First-principles data

1. pristine Al(111), Cl atom (in BCl2; bonded to B) of the adsorbed product of the step BCl3 → BCl2* + Cl*, coverage 0.91 per nm²: r2SCAN on r2SCAN+rVV10 geometries (remark: the product may have lower forms) Bader charge of Cl (ground state) -0.72 e, Bader charge of Cl (with the core hole, counting its charge) -0.08 e, adsorbate's gain of Bader electrons with the core hole (which overstates the charge transfer) 0.72
2. O-deficient orthorhombic Pca2_1 HfO2 with uncompensated vacancies on 3.12% of the O sites, clamped to the polar phase's (001) plane at +2% biaxial strain, in its own lowest orientation, Hf32O62 cell: r2SCAN+rVV10 (remark: not checked against measurements) energy relative to the polar Pca21 film -8.6 meV per formula unit
3. SiO2 on Si(001) (model 3), Si atom (bonded to 1 H at 1.47 Å and 3 Si at 2.32 to 2.33 Å; bonded to the added H; 2.1 Å into the Si from the interface) at a Si vacancy with added 3 H (charge -1; 3.3 Å into the Si from the interface) in a stack: HSE06 ΔSCF (remark: atoms' shifts narrowly missed their lab check; one small model of the interface; the frozen core made Si's shifts 12% too large in test molecules) core-level Si 2p binding-energy shift (relative to the mean line inside the Si without the defect) -0.57 eV
4. reaction Ru(CH2CHCHCH2)(PhEt)* → Ru(CH2CHCHCH)(PhEt)* + H* on Ru(10-15) precovered with 1.2 PhEt per nm², 1.69 nm² cell, PhEt: ethylbenzene: rev-vdW-DF2 (remark: this method missed its lab check on clean surfaces' barriers; an adsorbate's ring lies on the surface, and has nearly left its metal) activation barrier from the adsorbed reactant 0.42 eV